Calculations on Al-Ti divacancy in Al3Ti [I4/mmm] (D022 structure) with RPBE (remark: the same calculation in r2SCAN missed its lab check on diffusion in compounds; a lower path may exist) yield a migration barrier along c of 2.09 eV and a c-axis diffusion activation energy Q, E_f + Em, stoichiometric composition at 300 °C of 5.17 eV. Calculations on a free-standing (111) slab of polar orthorhombic (Pca21) HfO2 with 5 cation layers (polar axis: c, substitution: 3 O → 2 N, substitutions per face per cell: 1, cell area: 45 Å²) with r2SCAN+rVV10 (remark: not checked against measurements) yield a bulk energy of the parent phase with respect to monoclinic P21/c bulk of 44.8 meV per cation, a vacuum level of the positively polarized surface relative to the negatively polarized surface of -0.76 eV and an ionization potential change ΔI compared with the bare slab (bulk valence band top to vacuum level, both faces averaged) of -0.09 eV. Calculations on the gas-phase dissociative electron attachment e⁻ + Te(SiMe3)Cl → Te(SiMe3) + Cl⁻ with r2SCAN-D4//ωB97X-D3(BJ) (remark: not checked against measurements) yield a thermochemical threshold at 0 K of -0.98 eV. With PBEsol on HSE06 geometries, we obtain for the model's 3 O atoms bonded to two Hf and one Si in the amorphous SiO2 in a stack of bilayer of a-Hf0.5Zr0.5O2 on top of a-SiO2 (remark: atoms' shifts narrowly missed their lab check; one small model of the interface; includes this model's interface dipole) an avg. initial-state O 1s CLS vs. mean BE in the a-Hf0.5Zr0.5O2 interior of 0.12 eV, a lowest initial-state contribution to the oxygen 1s chemical shift from the mean peak position inside the amorphous Hf0.5Zr0.5O2 of 0.06 eV and a maximum initial-state O 1s XPS chemical shift, measured from the mean peak position inside the amorphous Hf0.5Zr0.5O2 of 0.20 eV.